DFT results

GaInAsSb (P3m1), (11$\bar{2}$0) surface plane, 4.3 Å film
functional: PBEsol
surface energy γ: 0.43 J/m^2

Al$_2$MnCr (P4mm), (110) surface plane, 4.1 Å film
functional: PBEsol+DMFT
largest persistent d-electron local moment in the paramagnet: 3.442 μB
largest unscreened (instantaneous) d-shell local moment: 3.724 μB